Computed values

- Ru2Nb3O10 in #136: r²SCANh calculated lowest direct bandgap 0.98 eV, D_calc 6.32 g/cm^3, ΔE vs. competing phases 4 meV per atom
- LiCrTe2 in #164: r2SCAN bulk modulus 41 GPa
- PtCu3Be4 in #229: r2SCAN shear modulus μ 70 GPa, Young's modulus of elasticity 184 GPa
- Ga2Sb4O9 in P21: r²SCAN+rVV10 calculated lowest direct bandgap 2.17 eV
- Ge3N4(0001) in #159: r²SCAN+rVV10 (remark: about 0.3 eV less on a face of like energy) electron affinity χ from a semilocal functional 4.13 eV, VBM depth below vacuum (semi-local functional) 6.93 eV
- PbZn11S12 in #5: r²SCAN+rVV10 magnetic moment 0.00 Bohr magnetons per atom
- spinel Na2WO4, H interstitial (H_i): the study of a defect (r²SCAN, against HSE06's band edges) E_form (mid-gap Fermi level, growth conditions favoring the defect) 1.53 eV
- Mg6ZnAlSbTe7 in #31: HSE06 calculated lowest direct bandgap 2.30 eV
- GaAlSi2Se2 in R-3m: HSE06 calculated band gap 1.74 eV
- V3S4(101) in #12: r2SCAN (remark: on (101), next to S and V) kinetic barrier to dissociative adsorption of N2 gas with the r2SCAN meta-GGA 4.16 eV, dissociation barrier of adsorbed N2 (r2SCAN) 4.54 eV, r2SCAN saddle-point energy for N2 dissociation 4.160 eV, r²SCAN co-adsorption energy of adjacent N2 fragments 3.31 eV
- LiBiZnO2(SO4) in #62: PBEsol magnetic moment 0.00 Bohr magnetons per atom
- Sr3Rh3Zn in #63: r²SCAN+rVV10 heat of formation -0.32 eV atom⁻¹